* bare Mo(110) slab, full inhibitor layer of benzenethiol (bound by PhSH → C6H5* + S* + ½ H2), 1.54 nm² cell, 2.0 molecules per nm²: r²SCAN+rVV10 (remark: the first product reacted further; this form may be reached only by further steps) mean length of the C-Mo bonds to the surface 2.34 Å, mean Bader charge of a molecule's largest adsorbed fragment -1.37 e, change in the cell's dipole moment from the uninhibited surface (positive if its positive end points outward) 0.65 e Å